{"formula": "cubic SrN2O6(100)/cubic Cu3TaSe4(100)", "xc": "r²SCAN+rVV10", "work of separation [J/m²]": 0.15, "interface dipole [eV]": -1.24}
{"formula": "monoclinic Ni2Rh5Pt2", "sg": "C2/m", "xc": "r²SCAN", "field gradient's asymmetry (Ni)": 0.00, "field gradient Vzz (Pt) [×10²¹ V/m²]": -2.38, "field gradient's asymmetry (Pt)": 0.29}
{"formula": "cubic diamond (C)", "case": "substitutional iridium impurity", "xc": "r²SCAN with HSE06 band edges", "transition level above valence band (+1/0) [eV]": 3.35, "transition level below conduction band (+1/0) [eV]": 1.96, "transition level above valence band (0/-1) [eV]": 4.45, "transition level below conduction band (0/-1) [eV]": 0.86}
{"formula": "rhombohedral ThOsH6", "sg": "R-3m", "case": "osmium-189 Mössbauer spectra", "xc": "r²SCAN", "quadrupole coupling (Os) [mm/s]": -1.78, "field gradient Vzz (Os) [×10²¹ V/m²]": -2.50, "field gradient's asymmetry (Os)": 0.00}